Computed values

| Formula | Space group | System | Theory | Result |
|---|---|---|---|---|
| A15 V3Ge | - | - | WC | density of states within about 0.4 eV of the Fermi level 1.299 states/eV per atom |
| Au3Ag3Al2 | P-62m | neutral Au on the Ag site (Au_Ag), 24-atom cell | SOGGA | density of states within about 0.4 eV of the Fermi level 0.220 states/eV per atom |
| MgPt2Ni | P4/mmm | neutral Ni vacancy (V_Ni), 32-atom cell | r²SCAN+rVV10 | density of states within about 0.4 eV of the Fermi level 0.629 states/eV per atom; spin polarisation near the Fermi level -37.77 %; largest spin moment on one atom 0.973 μB |
| Si11C | P-4m2 | - | DFT-HSE06 | density of states within about 0.4 eV of the Fermi level 0.020 states/eV per atom |